[Stillinger-Weber (force field)] Zn4SSe2Te [#25]: bulk modulus = 81 GPa